DFT results

Sn2SSeTe2 in Cm, #8, on the lattice of Mo2SSeTe2 | rVV10 | mean nearest-neighbour distance 2.714 Å | average of the 6 shortest interatomic distances from the Sn site 2.957 Å
tetragonal PTO, +3.6% uniaxial strain along [001], other dimensions held | DFT (PBE) | mean nearest-neighbour distance 1.991 Å | shortest bond length from Ti to its first coordination sphere 1.737 Å | maximum first-shell bond length around titanium 1.737 Å
ZnCdO2 in Cm, #8, +1% uniaxial strain along [010], other dimensions held | DFT (PBE) | mean nearest-neighbour distance 2.057 Å | shortest bond length from O to its first coordination sphere 1.990 Å | maximum first-shell bond length around oxygen 2.232 Å
Ga4As3Sb in Amm2, #38, on the lattice of In4As3Sb | DFT (PBE) | mean nearest-neighbour distance 2.682 Å | average of the 4 shortest interatomic distances from the Ga site 2.722 Å
MoW2S6 in P3m1, #156, +3% biaxial strain in the (0001) plane, other dimensions held | r2SCAN+D3(BJ) | mean nearest-neighbour distance 2.427 Å | shortest bond length from S to its first coordination sphere 2.425 Å | maximum first-shell bond length around sulfur 2.428 Å
InVO4 (indium vanadate) in Cmmm, #65, on the lattice of GaVO4 | DFT (PBEsol) | mean nearest-neighbour distance 1.828 Å | average of the 6 shortest interatomic distances from the In site 2.029 Å
SnHfS4 in Cmmm, #65, +1.5% uniaxial strain along [100], other dimensions held | DFT (PBEsol) | mean nearest-neighbour distance 2.508 Å | shortest bond length from S to its first coordination sphere 2.494 Å | maximum first-shell bond length around sulfur 2.636 Å
Zr5SrBa4O15 in Cmmm, #65, +2.25% biaxial strain in the (001) plane, other dimensions held | DFT (PBE) | mean nearest-neighbour distance 2.306 Å | shortest bond length from Zr to its first coordination sphere 2.108 Å | maximum first-shell bond length around zirconium 2.169 Å
InLiO in P4/mmm, +4.5% biaxial strain in the (110) plane, other dimensions held | DFT (PBEsol) | mean nearest-neighbour distance 2.183 Å | shortest bond length from In to its first coordination sphere 2.331 Å | maximum first-shell bond length around indium 2.331 Å
Al2Nb8C3N3 in P-3m1, #164, +2.25% uniaxial strain along [0001], other dimensions held | DFT (PBE) | mean nearest-neighbour distance 2.284 Å | shortest bond length from Nb to its first coordination sphere 2.152 Å | maximum first-shell bond length around niobium 2.283 Å
AlGa3N2P2 in Cm, #8, +2.25% shear strain between [010] and [100] | DFT (PBEsol) | mean nearest-neighbour distance 2.046 Å | shortest bond length from N to its first coordination sphere 1.877 Å | maximum first-shell bond length around nitrogen 2.109 Å
VZr2HfN4 in Pmm2, #25, on the lattice of HfZr2TiN4 | DFT (PBEsol) | mean nearest-neighbour distance 2.193 Å | average of the 6 shortest interatomic distances from the V site 2.200 Å
WHfO5 in Pm, #6, +2.25% uniaxial strain along [100], other dimensions held | DFT (PBE) | mean nearest-neighbour distance 1.906 Å | shortest bond length from Hf to its first coordination sphere 1.972 Å | maximum first-shell bond length around hafnium 2.244 Å
Ag3AsSe3 in R3c, #161, -3% biaxial strain in the (0001) plane, other dimensions held | DFT (PBE) | mean nearest-neighbour distance 2.493 Å | shortest bond length from Ag to its first coordination sphere 2.544 Å | maximum first-shell bond length around silver 2.861 Å
SnGePCl, 2D form, +1.5% biaxial strain in its plane | DFT (PBEsol) | mean nearest-neighbour distance 2.500 Å | separation of the outermost nuclei along the surface normal 8.214 Å | shortest bond length from Ge to its first coordination sphere 2.433 Å | maximum first-shell bond length around germanium 2.547 Å
Mg3CdZn4O8 in Pm, +4.5% shear strain between [001] and [010] | DFT (PBE) | mean nearest-neighbour distance 2.002 Å | shortest bond length from O to its first coordination sphere 1.956 Å | maximum first-shell bond length around oxygen 2.222 Å